Simulation summary

Al5PAs2Sb2 in I-4m2 by DFT-PBEsol (remark: without LO-TO splitting) → highest phonon wavenumber at q = 0 (without LO–TO splitting) 398 cm⁻¹